Relaxed structures from a DFT study of these cases:
- a Si dangling bond (backed by three O) with Sb in place of the Si near the interface of nitrided SiO2 on Si(001)
- a Si dangling bond (backed by three O) near the interface of nitrided SiO2 on Si(001)

They can include metastable forms and reference structures, such as a clean host or a free molecule. Learned potentials proposed many of the starting structures, and made any amorphous part.

A periodic cell (H4N9O79SbSi168, charge -2), relaxed in r2SCAN:
261
Lattice="12.1738 0 0 0 12.1738 0 0.1774 0.0424 29.7856" pbc="T T T"
O 0.752 5.763 0.135
O 4.862 9.832 0.141
O 7.214 2.606 0.282
Si 1.618 0.285 0.391
Si 10.704 11.719 0.371
Si 8.766 3.049 0.572
O 1.301 3.383 0.617
Si 4.038 5.371 0.561
Si 10.768 7.865 0.596
Si 6.355 10.348 0.617
Si 5.789 1.92 0.674
Si 8.496 6.993 0.741
Si 3.425 9.264 0.731
Si 0.066 6.329 1.57
Si 9.791 1.261 1.749
Si 1.414 2.205 1.757
Si 10.946 9.857 1.809
Si 4.861 3.66 1.918
Si 8.617 4.963 1.892
Si 3.763 7.279 1.881
Si 7.346 8.636 1.912
Si 6.109 0.031 1.993
Si 2.426 10.923 1.971
Si 11.648 1.847 3.102
Si 10.56 5.452 3.098
Si 1.837 6.746 3.121
Si 8.026 0.612 3.22
Si 6.747 4.321 3.207
Si 9.172 9.268 3.247
Si 0.596 10.293 3.244
Si 3.078 2.97 3.254
Si 5.558 7.911 3.251
Si 4.248 11.635 3.299
Si 0.036 0.025 4.52
Si 7.382 2.469 4.538
Si 11.049 3.653 4.525
Si 2.438 4.881 4.486
Si 9.852 7.319 4.458
Si 6.15 6.102 4.617
Si 1.252 8.496 4.584
Si 4.9 9.755 4.573
Si 3.701 1.242 4.687
Si 8.579 11.017 4.66
Si 9.207 3.082 5.898
Si 0.664 4.275 5.91
Si 4.273 5.484 5.891
Si 8.022 6.724 5.889
Si 11.601 7.913 5.92
Si 3.084 9.129 5.931
Si 6.724 10.374 5.944
Si 1.836 0.614 5.95
Si 5.573 1.858 5.952
Si 10.428 11.611 5.959
Si 6.142 0.019 7.3
Si 9.802 1.267 7.284
Si 1.262 2.466 7.288
Si 4.918 3.686 7.279
Si 8.596 4.904 7.261
Si 0.047 6.097 7.275
Si 3.694 7.301 7.277
Si 7.363 8.53 7.261
Si 11.016 9.748 7.279
Si 2.469 10.953 7.29
Si 7.982 0.628 8.633
Si 3.094 3.068 8.644
Si 6.753 4.311 8.62
Si 10.408 5.513 8.641
Si 1.871 6.704 8.647
Si 5.53 7.917 8.62
Si 9.182 9.144 8.629
Si 4.301 11.575 8.638
Si 11.617 1.868 8.654
Si 0.661 10.337 8.658
Si 12.23 0.013 9.98
Si 3.684 1.228 9.987
Si 7.367 2.468 9.965
Si 11.028 3.704 10.004
Si 2.506 4.901 10.022
Si 6.148 6.122 10.021
Si 9.787 7.331 10.019
Si 1.258 8.512 10.032
Si 4.896 9.733 9.993
Si 8.576 10.964 9.994
Si 5.528 1.851 11.295
Si 9.192 3.092 11.32
Si 6.731 10.343 11.328
Si 10.417 11.567 11.332
Si 1.87 0.604 11.358
Si 0.68 4.286 11.375
Si 4.327 5.543 11.399
Si 7.97 6.717 11.396
Si 11.599 7.93 11.401
Si 3.081 9.129 11.39
Si 9.839 1.26 12.617
Si 6.08 12.18 12.626
Si 1.312 2.444 12.708
Si 4.984 3.676 12.668
Si 8.586 4.872 12.736
Si 7.34 8.549 12.736
Si 2.42 10.939 12.747
Si 12.216 6.094 12.751
Si 3.708 7.356 12.818
Si 10.998 9.777 12.755
Si 7.958 0.662 13.849
Si 11.651 1.812 14.039
Si 3.192 3.056 14.014
Si 4.269 11.557 14.036
Si 6.768 4.245 14.101
Si 10.416 5.417 14.118
Si 1.827 6.732 14.142
Si 9.159 9.183 14.09
Si 5.565 7.977 14.185
Si 0.611 10.358 14.196
Si 8.53 11.132 15.302
Si 3.761 1.23 15.375
Si 7.412 2.362 15.359
Si 2.521 4.841 15.363
Si 9.782 7.288 15.367
Si 12.198 0.054 15.531
Si 11.051 3.568 15.481
Si 6.158 6.042 15.481
Si 4.956 9.883 15.546
Si 1.188 8.522 15.589
Si 5.757 1.277 16.621
Si 1.879 0.924 16.736
Si 9.38 2.405 16.651
Si 0.881 3.861 16.7
Si 4.168 5.824 16.712
Si 7.924 6.957 16.711
Si 6.615 11.221 16.685
Si 10.12 12.187 16.677
Si 3.191 8.89 16.801
Si 11.382 8.063 16.866
O 7.231 8.468 17.015
H 10.797 9.428 16.98
O 3.711 7.358 17.058
O 1.399 2.407 17.296
H 5.575 1.829 17.99
O 0.714 4.876 17.971
O 2.362 12.174 18.018
O 9.037 3.204 18.096
O 4.233 5.16 18.212
N 9.972 11.347 18.234
O 0.44 10.513 18.375
N 7.189 10.79 18.35
Si 7.047 9.088 18.515
N 3.019 9.493 18.453
Si 1.98 10.815 18.816
Si 8.419 6.675 19.006
O 5.581 8.716 19.055
Si 8.481 11.648 19.081
Si 11.209 7.452 19.204
Si 11.214 10.589 19.185
O 8.199 1.075 19.29
O 8.154 8.271 19.399
Si 8.387 2.678 19.482
Si 0.844 5.211 19.54
O 7.161 5.84 19.576
Si 4.076 8.731 19.611
Si 3.811 5.584 19.722
N 9.962 6.186 19.652
O 0.436 6.78 19.731
O 6.907 3.27 19.842
O 3.71 7.185 19.956
N 11.008 9.017 20.007
O 2.346 4.967 20.081
O 11.891 4.334 20.312
O 1.986 11.052 20.42
O 11.333 11.696 20.394
Si 6.544 4.7 20.525
O 8.758 11.12 20.598
Si 10.362 4.784 20.684
O 4.947 4.903 20.661
N 9.395 3.277 20.779
O 4.049 9.611 20.983
Si 10.074 11.643 21.418
Si 2.938 10.592 21.641
Si 10.77 8.99 21.733
O 7.313 4.889 21.941
O 9.784 0.861 22.098
O 9.495 8.095 22.139
O 10.458 5.314 22.241
Si 9.289 2.378 22.289
O 3.518 11.954 22.294
O 10.487 10.456 22.411
O 12.077 8.481 22.567
O 2.182 9.753 22.786
O 7.817 2.258 23.002
O 5.865 0.493 23.156
O 10.358 2.975 23.335
O 5.389 5.385 23.446
Si 6.985 5.554 23.374
Si 10.954 4.456 23.526
O 7.324 7.126 23.496
Si 4.311 0.321 23.581
O 0.385 4.417 23.618
Si 0.961 9.124 23.613
Si 6.983 1.293 24.021
O 2.843 5.253 24.01
Sb 8.994 7.994 24.028
O 3.845 1.779 24.159
O 8.32 9.828 24.27
O 7.742 4.717 24.55
Si 4.326 5.423 24.63
O 1.436 7.917 24.581
O 0.358 10.267 24.572
O 7.967 0.239 24.691
Si 1.53 4.637 24.727
O 4.115 11.399 24.756
O 10.314 5.03 24.896
O 10.316 11.509 25.086
O 6.162 2.052 25.235
Si 8.745 11.097 25.182
O 4.533 6.813 25.428
Si 4.591 2.484 25.453
O 4.574 4.107 25.541
O 1.844 3.295 25.559
Si 8.932 4.6 25.649
Si 11.666 10.936 25.75
O 1.038 5.661 25.854
Si 0.874 7.241 25.942
O 5.351 9.401 25.896
O 11.473 7.483 26.178
Si 4.343 10.658 26.159
O 9.048 3.115 26.267
Si 5.252 7.864 26.436
O 0.38 12.046 26.51
O 2.969 9.997 26.727
O 8.41 10.791 26.731
O 8.678 5.638 26.84
O 6.731 7.359 26.78
N 3.745 2.042 26.903
O 11.224 9.896 26.899
Si 2.267 2.939 27.09
O 1.666 7.786 27.222
O 9.197 8.178 27.226
O 4.847 11.757 27.25
Si 10.796 8.412 27.319
O 10.787 1.459 27.47
Si 8.125 6.996 27.498
Si 9.393 2.249 27.611
O 1.127 2.034 27.745
O 4.269 7.917 27.724
Si 2.853 8.723 27.736
Si 12.24 0.835 27.785
N 8.225 1.046 27.9
H 7.261 1.355 27.907
O 2.327 4.261 28.043
Si 4.199 0.852 28.059
Si 8.45 11.549 28.162
O 9.55 3.308 28.841
O 11.335 8.073 28.78
O 9.868 11.322 28.928
O 2.937 0.409 28.968
O 5.342 1.495 29.005
O 7.292 10.828 29.025
O 7.923 6.791 29.064
H 5.113 5.601 29.174
O 2.562 9.157 29.244
N 0.212 0.102 29.357
Si 2.095 4.697 29.615

A periodic cell (H4N9O79SbSi168), relaxed in r2SCAN:
261
Lattice="12.1738 0 0 0 12.1738 0 0.1774 0.0424 29.7856" pbc="T T T"
O 0.744 5.769 0.139
O 4.862 9.83 0.164
O 7.212 2.605 0.316
Si 1.614 0.286 0.385
Si 10.701 11.72 0.362
Si 8.765 3.049 0.567
Si 4.033 5.378 0.559
Si 10.766 7.878 0.598
Si 6.356 10.355 0.612
Si 5.781 1.916 0.67
O 1.289 3.409 0.653
Si 8.487 6.989 0.736
Si 3.417 9.263 0.725
Si 0.073 6.34 1.565
Si 9.792 1.261 1.748
Si 1.411 2.208 1.76
Si 10.947 9.868 1.821
Si 4.853 3.661 1.911
Si 8.613 4.962 1.896
Si 3.76 7.283 1.884
Si 7.348 8.639 1.908
Si 6.104 0.032 1.999
Si 2.422 10.925 1.969
Si 11.644 1.841 3.111
Si 10.562 5.439 3.098
Si 1.84 6.751 3.129
Si 8.025 0.611 3.221
Si 6.738 4.319 3.204
Si 5.56 7.912 3.249
Si 3.08 2.966 3.26
Si 9.166 9.277 3.251
Si 0.601 10.295 3.253
Si 4.243 11.636 3.301
Si 0.039 0.021 4.534
Si 7.379 2.47 4.537
Si 11.057 3.647 4.53
Si 2.43 4.879 4.492
Si 9.858 7.323 4.452
Si 6.151 6.101 4.607
Si 1.256 8.5 4.593
Si 4.902 9.756 4.572
Si 3.703 1.239 4.691
Si 8.58 11.023 4.662
Si 9.208 3.075 5.893
Si 0.664 4.274 5.918
Si 4.272 5.484 5.885
Si 8.029 6.716 5.874
Si 11.605 7.913 5.923
Si 3.092 9.129 5.931
Si 6.726 10.374 5.942
Si 1.839 0.615 5.956
Si 5.576 1.855 5.952
Si 10.432 11.608 5.962
Si 6.144 0.018 7.308
Si 9.807 1.263 7.287
Si 1.264 2.464 7.294
Si 4.919 3.685 7.278
Si 8.604 4.903 7.265
Si 0.049 6.097 7.282
Si 3.696 7.297 7.279
Si 7.378 8.529 7.257
Si 11.023 9.748 7.288
Si 2.476 10.952 7.288
Si 7.988 0.623 8.637
Si 3.096 3.065 8.646
Si 6.755 4.308 8.622
Si 10.411 5.51 8.649
Si 1.874 6.703 8.65
Si 5.542 7.909 8.618
Si 9.187 9.145 8.637
Si 4.304 11.574 8.64
Si 11.621 1.864 8.657
Si 0.673 10.333 8.658
Si 3.689 1.227 9.986
Si 7.372 2.463 9.96
Si 11.034 3.7 10.005
Si 2.51 4.897 10.023
Si 6.155 6.118 10.019
Si 9.791 7.33 10.019
Si 1.265 8.51 10.034
Si 4.906 9.73 9.984
Si 8.582 10.964 9.997
Si 0.065 12.182 9.978
Si 5.533 1.849 11.293
Si 9.197 3.089 11.319
Si 6.736 10.34 11.327
Si 10.428 11.563 11.332
Si 1.876 0.599 11.359
Si 0.686 4.283 11.378
Si 4.331 5.538 11.4
Si 7.976 6.716 11.395
Si 11.605 7.927 11.402
Si 3.092 9.122 11.388
Si 9.846 1.255 12.616
Si 6.087 12.179 12.627
Si 1.318 2.439 12.706
Si 4.991 3.672 12.672
Si 8.593 4.867 12.739
Si 7.344 8.549 12.741
Si 2.43 10.936 12.742
Si 12.223 6.091 12.75
Si 3.717 7.354 12.821
Si 11.003 9.772 12.758
Si 7.965 0.656 13.843
Si 11.659 1.808 14.033
Si 3.195 3.052 14.009
Si 4.276 11.554 14.031
Si 6.776 4.244 14.104
Si 10.422 5.414 14.118
Si 1.834 6.731 14.138
Si 9.164 9.176 14.093
Si 5.571 7.974 14.192
Si 0.621 10.351 14.188
Si 8.535 11.128 15.294
Si 3.767 1.227 15.371
Si 7.417 2.354 15.351
Si 2.527 4.838 15.357
Si 9.789 7.282 15.371
Si 12.202 0.046 15.525
Si 11.053 3.563 15.477
Si 6.168 6.039 15.486
Si 4.964 9.88 15.546
Si 1.192 8.52 15.59
Si 5.764 1.276 16.616
Si 1.883 0.915 16.734
Si 9.379 2.404 16.654
Si 0.886 3.862 16.699
Si 4.174 5.817 16.713
Si 7.931 6.958 16.722
Si 6.626 11.217 16.683
Si 10.125 12.172 16.678
Si 3.194 8.89 16.806
Si 11.39 8.061 16.869
H 10.811 9.432 16.94
O 3.717 7.356 17.024
O 7.244 8.472 17.006
O 1.401 2.401 17.274
H 5.588 1.834 17.983
O 0.723 4.88 17.96
O 2.367 12.157 18.001
O 9.044 3.203 18.09
O 4.231 5.157 18.208
N 9.973 11.338 18.226
N 7.192 10.79 18.34
O 0.439 10.511 18.37
Si 7.048 9.087 18.512
N 3.019 9.485 18.45
Si 1.979 10.807 18.819
Si 8.419 6.675 19.02
O 5.578 8.715 19.036
Si 8.482 11.648 19.081
Si 11.21 7.454 19.215
Si 11.217 10.588 19.191
O 8.204 1.077 19.269
O 8.155 8.274 19.395
Si 8.39 2.679 19.482
Si 0.846 5.21 19.537
O 7.16 5.838 19.573
Si 4.08 8.728 19.615
Si 3.812 5.578 19.724
N 9.965 6.189 19.651
O 0.441 6.78 19.721
O 6.91 3.27 19.831
O 3.715 7.181 19.945
N 11.008 9.017 20.009
O 2.347 4.963 20.073
O 11.89 4.33 20.294
O 1.989 11.047 20.418
O 11.33 11.701 20.39
Si 6.546 4.696 20.526
O 8.759 11.121 20.592
Si 10.365 4.781 20.683
O 4.949 4.896 20.656
N 9.396 3.276 20.776
O 4.051 9.611 20.98
Si 10.072 11.646 21.42
Si 2.94 10.59 21.645
Si 10.769 8.992 21.741
O 7.313 4.889 21.939
O 9.776 0.865 22.094
O 9.493 8.097 22.14
O 10.467 5.314 22.235
Si 9.283 2.381 22.292
O 3.518 11.951 22.294
O 10.487 10.46 22.41
O 12.077 8.482 22.569
O 2.183 9.746 22.786
O 7.81 2.262 23
O 5.863 0.492 23.163
O 10.351 2.979 23.337
O 5.385 5.376 23.448
Si 6.98 5.554 23.374
Si 10.956 4.457 23.524
O 7.314 7.128 23.489
Si 4.308 0.322 23.583
O 0.386 4.411 23.618
Si 0.962 9.122 23.616
Si 6.981 1.296 24.022
O 2.84 5.252 24.019
Sb 8.98 7.998 24.027
O 3.842 1.781 24.163
O 8.312 9.835 24.266
O 7.741 4.724 24.552
Si 4.324 5.42 24.633
O 1.43 7.915 24.588
O 0.361 10.267 24.577
O 7.973 0.251 24.697
Si 1.526 4.634 24.73
O 4.107 11.404 24.762
O 10.316 5.04 24.891
O 10.315 11.505 25.094
O 6.162 2.052 25.242
Si 8.742 11.102 25.177
O 4.536 6.81 25.433
Si 4.591 2.485 25.452
O 1.835 3.292 25.567
O 4.568 4.107 25.552
Si 8.935 4.609 25.643
Si 11.668 10.936 25.751
O 1.029 5.655 25.859
Si 0.869 7.235 25.946
O 5.346 9.4 25.9
O 11.469 7.48 26.194
Si 4.336 10.655 26.158
O 9.053 3.124 26.268
Si 5.25 7.863 26.438
O 0.379 12.05 26.514
O 2.962 9.996 26.732
O 8.403 10.795 26.73
O 8.685 5.644 26.841
O 6.729 7.365 26.793
N 3.743 2.041 26.908
O 11.232 9.901 26.913
Si 2.266 2.936 27.091
O 1.662 7.776 27.231
O 9.197 8.187 27.255
Si 10.797 8.419 27.324
O 4.841 11.749 27.26
O 10.787 1.464 27.491
Si 8.127 6.998 27.496
Si 9.393 2.257 27.606
O 4.268 7.917 27.731
Si 2.849 8.717 27.732
Si 12.242 0.838 27.784
O 1.134 2.032 27.77
N 8.226 1.056 27.905
H 7.26 1.355 27.853
Si 4.198 0.85 28.055
O 2.324 4.255 28.055
Si 8.445 11.555 28.153
O 9.544 3.316 28.844
O 11.335 8.085 28.795
O 9.857 11.32 28.937
O 2.943 0.412 28.985
O 5.341 1.49 29.009
O 7.288 10.84 29.029
O 7.924 6.779 29.067
H 5.118 5.618 29.183
O 2.557 9.152 29.246
N 0.21 0.101 29.365
Si 2.088 4.7 29.615

A periodic cell (H4N9O79SbSi168), relaxed in HSE06:
261
Lattice="12.1738 0 0 0 12.1738 0 0.1774 0.0424 29.7856" pbc="T T T"
O 0.734 5.753 0.168
O 4.877 9.819 0.188
O 7.213 2.602 0.349
Si 1.616 0.294 0.397
Si 10.706 11.732 0.374
Si 8.764 3.049 0.588
Si 4.022 5.373 0.586
Si 10.764 7.88 0.618
Si 6.364 10.357 0.634
Si 5.78 1.916 0.687
O 1.287 3.401 0.679
Si 3.428 9.26 0.735
Si 8.494 6.986 0.755
Si 0.069 6.338 1.585
Si 9.794 1.263 1.767
Si 1.411 2.203 1.785
Si 10.947 9.874 1.831
Si 4.854 3.659 1.93
Si 8.613 4.96 1.918
Si 3.757 7.281 1.904
Si 7.351 8.636 1.922
Si 6.101 0.033 2.018
Si 2.425 10.923 1.973
Si 11.644 1.84 3.13
Si 10.562 5.439 3.113
Si 1.837 6.753 3.145
Si 8.025 0.61 3.234
Si 6.738 4.318 3.22
Si 3.082 2.964 3.277
Si 5.561 7.91 3.262
Si 9.168 9.279 3.26
Si 0.603 10.295 3.26
Si 4.239 11.635 3.312
Si 0.04 0.018 4.543
Si 7.38 2.468 4.548
Si 11.059 3.648 4.543
Si 2.431 4.88 4.502
Si 9.859 7.324 4.459
Si 6.151 6.1 4.619
Si 1.255 8.503 4.604
Si 4.902 9.755 4.58
Si 3.703 1.236 4.705
Si 8.58 11.021 4.672
Si 9.209 3.075 5.901
Si 0.666 4.274 5.928
Si 4.271 5.483 5.893
Si 8.031 6.717 5.879
Si 11.604 7.914 5.93
Si 3.093 9.129 5.937
Si 6.726 10.373 5.948
Si 1.839 0.613 5.966
Si 5.578 1.853 5.96
Si 10.433 11.606 5.969
Si 6.146 0.016 7.313
Si 9.81 1.263 7.29
Si 1.265 2.463 7.3
Si 4.919 3.684 7.282
Si 8.605 4.903 7.269
Si 0.05 6.098 7.286
Si 3.696 7.297 7.284
Si 7.378 8.528 7.26
Si 11.023 9.747 7.293
Si 2.477 10.95 7.293
Si 7.99 0.622 8.638
Si 3.098 3.064 8.649
Si 6.756 4.307 8.623
Si 5.543 7.908 8.619
Si 9.187 9.144 8.637
Si 4.306 11.573 8.642
Si 11.623 1.863 8.659
Si 10.412 5.509 8.65
Si 1.875 6.702 8.651
Si 0.675 10.33 8.659
Si 3.691 1.225 9.985
Si 7.374 2.462 9.958
Si 11.036 3.699 10.003
Si 2.512 4.896 10.023
Si 6.156 6.117 10.018
Si 9.791 7.329 10.017
Si 1.266 8.507 10.033
Si 4.908 9.728 9.982
Si 8.584 10.963 9.994
Si 0.068 12.18 9.975
Si 5.536 1.847 11.288
Si 9.199 3.089 11.314
Si 6.737 10.338 11.321
Si 10.431 11.56 11.325
Si 1.879 0.597 11.354
Si 0.688 4.282 11.375
Si 4.332 5.536 11.397
Si 7.977 6.714 11.391
Si 11.605 7.925 11.396
Si 3.093 9.119 11.383
Si 9.848 1.253 12.603
Si 6.089 12.176 12.62
Si 1.322 2.437 12.698
Si 4.995 3.67 12.665
Si 8.594 4.866 12.734
Si 12.221 6.09 12.745
Si 7.346 8.548 12.732
Si 11.006 9.769 12.749
Si 2.432 10.933 12.734
Si 3.717 7.352 12.816
Si 7.97 0.653 13.83
Si 11.66 1.805 14.017
Si 3.198 3.049 13.999
Si 4.279 11.549 14.02
Si 6.779 4.241 14.096
Si 10.421 5.414 14.114
Si 1.833 6.731 14.129
Si 9.167 9.173 14.08
Si 5.574 7.972 14.181
Si 0.623 10.347 14.176
Si 7.421 2.347 15.336
Si 2.526 4.836 15.343
Si 8.543 11.125 15.276
Si 3.769 1.22 15.357
Si 9.787 7.285 15.365
Si 12.205 0.045 15.505
Si 11.054 3.554 15.46
Si 6.17 6.041 15.473
Si 4.969 9.875 15.532
Si 1.192 8.52 15.581
Si 5.77 1.263 16.592
Si 9.382 2.394 16.637
Si 1.883 0.909 16.718
Si 0.886 3.853 16.681
Si 4.173 5.821 16.693
Si 7.927 6.962 16.715
Si 6.636 11.208 16.659
Si 10.13 12.17 16.659
Si 3.197 8.892 16.796
Si 11.386 8.074 16.857
H 10.812 9.448 16.922
O 3.719 7.358 16.997
O 7.229 8.466 17.001
O 1.402 2.394 17.249
O 0.719 4.866 17.942
H 5.592 1.82 17.958
O 2.361 12.15 17.983
O 9.052 3.194 18.071
O 4.229 5.163 18.185
N 9.984 11.342 18.208
N 7.205 10.79 18.314
N 3.023 9.486 18.439
O 0.444 10.497 18.368
Si 7.047 9.091 18.502
Si 1.982 10.806 18.81
Si 8.419 6.676 19.011
O 5.579 8.744 19.041
Si 8.491 11.653 19.055
O 8.212 1.079 19.245
Si 11.203 7.455 19.202
Si 11.217 10.581 19.177
O 8.147 8.27 19.382
Si 8.396 2.679 19.463
Si 0.843 5.21 19.513
O 7.173 5.829 19.57
N 9.966 6.191 19.639
Si 4.079 8.732 19.608
Si 3.814 5.58 19.701
O 0.436 6.777 19.689
O 6.916 3.267 19.812
O 3.727 7.181 19.923
O 2.346 4.973 20.047
N 11.001 9.015 19.999
O 11.89 4.334 20.274
O 2.002 11.057 20.405
O 11.336 11.693 20.372
Si 6.546 4.687 20.513
O 4.95 4.891 20.627
O 8.765 11.129 20.565
Si 10.369 4.782 20.671
N 9.394 3.284 20.761
O 4.034 9.598 20.981
Si 10.075 11.652 21.393
Si 2.933 10.588 21.641
Si 10.759 9.002 21.73
O 7.294 4.873 21.935
O 9.79 0.874 22.056
O 9.49 8.109 22.142
O 10.481 5.305 22.223
Si 9.288 2.381 22.275
O 3.516 11.94 22.302
O 10.472 10.47 22.39
O 12.064 8.503 22.565
O 2.164 9.755 22.78
O 7.824 2.243 22.993
O 5.857 0.498 23.148
O 10.358 2.974 23.317
O 5.379 5.39 23.441
Si 6.973 5.548 23.365
Si 10.956 4.451 23.518
O 7.326 7.115 23.476
Si 4.31 0.313 23.586
O 0.383 4.411 23.64
Si 0.944 9.139 23.615
Si 6.978 1.289 24.011
O 2.839 5.263 24.027
Sb 8.977 7.994 24.02
O 3.834 1.762 24.175
O 8.311 9.819 24.295
O 7.729 4.718 24.546
Si 4.327 5.421 24.631
O 1.399 7.934 24.592
O 0.347 10.286 24.574
O 7.952 0.232 24.69
Si 1.528 4.645 24.742
O 4.133 11.393 24.765
O 10.297 5.03 24.875
O 10.297 11.501 25.106
O 6.158 2.046 25.226
Si 8.726 11.096 25.192
Si 4.591 2.48 25.449
O 4.552 6.801 25.441
O 4.573 4.1 25.533
O 1.846 3.31 25.584
Si 8.922 4.609 25.638
Si 11.652 10.935 25.757
O 1.042 5.673 25.866
O 5.344 9.396 25.923
Si 0.859 7.248 25.953
O 11.46 7.464 26.215
Si 4.343 10.658 26.169
O 9.05 3.136 26.288
Si 5.245 7.858 26.453
O 0.351 12.046 26.532
O 2.97 10.004 26.743
O 8.392 10.813 26.749
O 8.668 5.651 26.826
O 6.717 7.368 26.836
N 3.754 2.053 26.917
O 11.223 9.886 26.905
Si 2.273 2.941 27.103
O 1.646 7.806 27.232
O 9.19 8.183 27.255
Si 10.787 8.411 27.335
O 4.831 11.759 27.269
O 10.794 1.494 27.512
Si 8.124 6.994 27.508
Si 9.395 2.274 27.625
O 4.249 7.905 27.73
Si 2.846 8.726 27.737
Si 12.238 0.845 27.795
O 1.144 2.022 27.76
N 8.233 1.069 27.924
H 7.269 1.368 27.876
Si 4.2 0.862 28.068
O 2.32 4.245 28.085
Si 8.451 11.569 28.172
O 11.31 8.091 28.811
O 9.538 3.324 28.868
O 9.866 11.339 28.947
O 2.948 0.436 29.005
O 5.342 1.496 29.024
O 7.955 6.765 29.08
O 7.306 10.856 29.064
H 5.101 5.62 29.21
O 2.573 9.154 29.255
N 0.213 0.116 29.379
Si 2.08 4.69 29.642
